DFT results

Calculations on NbFeNiSi$_2$ in I$\bar{4}$m2 with PBEsol yield a min. optical phonon freq. at Γ (imag. as negative) of 149.3 1/cm.

Calculations on MoSi2-type Zr$_2$Pd with PET-MAD-S 1.6 (machine-learned potential) yield a min. optical phonon freq. at Γ (imag. as negative) of 110.2 1/cm.

Calculations on LuNbO$_4$ in C2/m with PBEsol yield a min. optical phonon freq. at Γ (imag. as negative) of 42.54 1/cm.

With r²SCAN, we obtain for Ag$_3$PS$_4$ in Pmn2$_1$ (-1% biaxial strain in the (100) plane) a min. optical phonon freq. at Γ (imag. as negative) of 24.37 1/cm, an average high-frequency dielectric constant of 6.478 and a direction-averaged n(0) of 2.545.

Calculations on RuPtO$_4$ in Cmmm with HSE06 (remark: doubtful: the run may have ended in a false, metastable or unconverged electronic or spin state) yield a min. optical phonon freq. at Γ (imag. as negative) of -1308 1/cm.

With r²SCAN, we obtain for SrCaBr2 in R-3m (-3% uniaxial strain along [1-100]) a min. optical phonon freq. at Γ (imag. as negative) of 38.88 1/cm.

With PET-OMat-S (machine-learned potential), we obtain for Cd$_4$SSe$_2$Te in R3m a min. optical phonon freq. at Γ (imag. as negative) of 23.32 1/cm.

With PET-MAD-S 1.6 (machine-learned potential), we obtain for Ti3WPd2 in Cmmm (at 1.5 GPa) a min. optical phonon freq. at Γ (imag. as negative) of 103.2 1/cm.